We ran r2SCAN on BaPdP2O7 (P-1) and found that its enthalpy of formation is -2.27 eV atom⁻¹.